{"compound": "cubic W", "space_group": "Im-3m, #229", "system": "germanium replacing tungsten at the 71-degree mixed (1/2)⟨111⟩ dislocation, Burgers vector 1/2⟨111⟩, line along ⟨111⟩, glide plane (110), one defect per 8.2 Å of line", "method": "DFT-PBEsol", "bulk value of the shortest Ge bond length [Å]": 2.75, "Löwdin partial charge of Ge in bulk material [e]": -0.42}